Cu₃FeS₄ in I-42m, tetragonal by TM (remark: doubtful: it includes the strain energy of another functional's geometry) => formation enthalpy -0.21 eV per atom
HfScIr₂ in P4₂/mmc, tetragonal by r²SCAN => formation enthalpy -1.05 eV per atom